Simulation summary

Neutral interstitial H in orthorhombic Zr2CSi (Pmc21) (calculated in a cell of 32 atoms) was studied in r2SCAN, where its max. displacement of host atoms equals 0.106 angstrom.
A neutral N vacancy (next to 1 Al) in trigonal YGaAl2N4 (P3m1) (calculated in a cell of 32 atoms) was studied in PBE, where its max. displacement of host atoms equals 0.095 angstrom.
Within r2SCAN, a neutral B interstitial in pyrite-type SiP2 (Pa-3) (24-atom cell) is found to have a max. displacement of host atoms of 0.792 angstrom.
Within PBE, neutral interstitial Li in orthorhombic ordered In0.25Al0.75Sb (Pmm2) (calculated in a cell of 32 atoms) is found to have a max. displacement of host atoms of 0.067 angstrom.
Neutral interstitial H in rhombohedral InGaPAs (R3m) (28-atom supercell, -0.75% in-plane biaxial strain, (0001)-oriented in the ordered crystal's frame) was studied in PBE, where its max. displacement of host atoms equals 0.499 angstrom.
Neutral interstitial Cu in rhombohedral indium sulphide (In2S3) (R-3c) (calculated in a cell of 30 atoms) was studied in PBEsol, where its max. displacement of host atoms equals 0.292 angstrom.
Within PBEsol, neutral interstitial N in tetragonal PdGa5 (I4/mcm) (calculated in a cell of 24 atoms) is found to have a max. displacement of host atoms of 0.283 angstrom.
Within PBE, neutral interstitial Cu in monoclinic GeSiN2O (Cm) (calculated in a cell of 30 atoms) is found to have a max. displacement of host atoms of 0.193 angstrom.
Within PBEsol, neutral interstitial C in CsCl-type IrGa (calculated in a cell of 32 atoms) is found to have a max. displacement of host atoms of 0.316 angstrom.
Within PBEsol, a neutral Hg interstitial in CdHg3Zn2Te6 (P1) (24-atom cell) is found to have a max. displacement of host atoms of 0.301 angstrom.
Within PBEsol, neutral interstitial O in triclinic ordered CdSe0.5Te0.5 (P1) (calculated in a cell of 24 atoms) is found to have a max. displacement of host atoms of 0.844 angstrom.
Neutral interstitial H in monoclinic ordered Ga0.5Al1.5O3 (Pm) (calculated in a cell of 30 atoms) was studied in PBEsol, where its max. displacement of host atoms equals 0.506 angstrom.
Within PBE, neutral interstitial H in alpha-sodium metaaluminate (calculated in a cell of 52 atoms) is found to have a max. displacement of host atoms of 0.116 angstrom.
Within r2SCAN, a neutral F self-interstitial in cubic barium lithium fluoride (LiBaF3) (Pm-3m) (calculated in a cell of 40 atoms) is found to have a max. displacement of host atoms of 0.557 angstrom.
Within PBE, neutral interstitial H in rhombohedral InGa2AlO6 (R3) (calculated in a cell of 40 atoms) is found to have a max. displacement of host atoms of 0.345 angstrom.
Neutral interstitial N in monoclinic ordered Ta0.6Nb0.4C (C2/m) (calculated in a cell of 30 atoms) was studied in PBEsol, where its max. displacement of host atoms equals 0.278 angstrom.
Within LDA, neutral interstitial Cu in rhombohedral MnHfO3 (R3c) (calculated in a cell of 40 atoms) is found to have a max. displacement of host atoms of 0.581 angstrom.
Neutral interstitial Cu in monoclinic MgCd2ZnS4 (Pm) (calculated in a cell of 32 atoms) was studied in r2SCAN, where its max. displacement of host atoms equals 0.200 angstrom.
Within PBEsol, a neutral C vacancy in novgorodovaite (CaCH2O3Cl) (calculated in a cell of 32 atoms) is found to have a max. displacement of host atoms of 1.242 angstrom.
A neutral Zn self-interstitial in wurtzite zinc(II) selenide (P63mc) (calculated in a cell of 36 atoms) was studied in PBE, where its max. displacement of host atoms equals 0.103 angstrom.
Within PBEsol, a neutral Si interstitial in beta-Si3N4 (P63/m) (28-atom cell) is found to have a max. displacement of host atoms of 0.073 angstrom.
Within PBE, a neutral S interstitial in Pb7S6Se (C2/m) (28-atom cell) is found to have a max. displacement of host atoms of 0.992 angstrom.
Within PBEsol, neutral interstitial C in rutile (titania) (calculated in a cell of 24 atoms) is found to have a max. displacement of host atoms of 1.433 angstrom.
Neutral interstitial H in monoclinic AuAgTe4 (P2/c) (calculated in a cell of 24 atoms) was studied in PBEsol, where its max. displacement of host atoms equals 0.337 angstrom.